DFT results

Within r²SCAN + spin-orbit coupling, LaMg$_{2}$N$_{4}$Nb (Pmn2$_{1}$, no. 31) is found to have an E$_{g}$ (r2SCAN+SOC) of 2.83 eV.

I$_{4}$LiRh (C2/m, no. 12) was studied in r²SCAN + spin-orbit coupling, where its E$_{g}$ (r2SCAN+SOC) equals 0.62 eV.